First-principles data

[r2SCAN meta-GGA] Co-Ni-Rh compound CoNi₂Rh in I4/mmm: unscreened plasma energy of free electrons = 6.52 eV, least unscreened plasma energy over polarisations = 6.25 eV, plasmonic quality −ε1/ε2 at 633 nm = 0.35, sunlight absorbed by an opaque piece = 29 %, daylight through a 10 nm film = 14 %, width of hyperbolic range = 0.00 eV
[r2SCAN meta-GGA] V-Mn-Ga compound V₄Mn₃Ga in Pmmm: shear modulus = 78.5 GPa, Young's modulus = 185 GPa, Poisson ratio = 0.18, density = 6.63 g/cm³, hydrostatic bulk modulus = 96.5 GPa, universal anisotropy index = 0.30
[r2SCAN+rVV10] BaAu₂SiS₄ in I222: calculated least direct gap with spin-orbit coupling = 1.55 eV
[r2SCAN meta-GGA] Sr5ZrTi4O15 in P4/mmm: gap slope with pressure = 13.6 meV/GPa, calculated gap slope with log volume = -2.47 eV, hydrostatic bulk modulus = 182 GPa
[r2SCAN meta-GGA] LaMnNiP₂ (lanthanum manganese nickel phosphide) in I4̄m2: mean spins with what they induce (Mn) = 3.96 μB
[r2SCAN+rVV10] AgGaP₂Se₆ in P3̄1c: electron mass (in the ab plane) = 0.21 m_e, electron mass (along c) = 0.30 m_e
[r2SCAN meta-GGA] Ca₂Ir₄GaSi₃ (calcium iridium gallium silicide) in P4̄m2: electrons per atom (filled shells, Ir 5d) = 8.2, band centre from the Fermi level (filled shells, Ir 5d) = -3.33 eV, electrons per atom (filled shells, Ga 4s) = 1.2, band centre from the Fermi level (filled shells, Ga 4s) = -7.32 eV, electrons per atom (filled shells, Ga 4p) = 2.2, band centre from the Fermi level (filled shells, Ga 4p) = -4.21 eV
[r2SCAN+rVV10] Tl2ReBr2F4 in C2/m: volume = 21 Å³/atom
[r2SCAN meta-GGA] AgSn2(PO4)3 in R-3: electron mass (in the ab plane) = 0.51 m_e, electron mass (along c) = 0.45 m_e
[r2SCAN meta-GGA] Cu₂GeS₃ (copper germanium sulphide) in Cmc2₁: elastic constant (C11) = 138 GPa, elastic constant (C12) = 59.7 GPa, elastic constant (C13) = 44.6 GPa, elastic constant (C22) = 134 GPa, elastic constant (C23) = 45.4 GPa, elastic constant (C33) = 162 GPa
[r2SCAN+rVV10] AgIO₂F₂ in Cmcm: calculated band gap = 3.0 eV
[r2SCAN + SOC] Cs₄Ti₃S₁₄ (cesium titanium sulfide) in C2/c: valence spin splitting = 0.00 meV, valence spin splitting coefficient α = 0.00 eV Å, conduction spin splitting = 0.00 meV, conduction spin splitting coefficient α = 0.00 eV Å
[r2SCAN meta-GGA] Zr2Ru5SiB2 in P4/mbm: electrons per atom (filled shells, Zr 4d) = 2.8, band centre from the Fermi level (filled shells, Zr 4d) = -2.80 eV, electrons per atom (filled shells, Ru 4d) = 7.3, band centre from the Fermi level (filled shells, Ru 4d) = -2.70 eV, electrons per atom (filled shells, Si 3p) = 2.7, band centre from the Fermi level (filled shells, Si 3p) = -3.96 eV
[r2SCAN+rVV10] K₂UBr₆ (potassium uranium bromide) in P3̄1m: formation energy = -1.8 eV/atom
[r2SCAN meta-GGA] Ba-Y-Pd-In compound BaYPd₄In₂ in P6̄m2: mean Bader charge (Ba) = 1.24 e, mean Bader charge (Y) = 1.77 e, mean Bader charge (Pd) = -0.89 e, mean Bader charge (In) = 0.28 e
[r2SCAN+rVV10] C₁₄H₁₀ClN₃O₃S in P1̄: mean Bader charge (C) = 0.21 e, mean Bader charge (H) = 0.18 e, mean Bader charge (O) = -0.73 e, mean Bader charge (N) = -0.76 e, mean Bader charge (S) = 0.01 e, mean Bader charge (Cl) = -0.23 e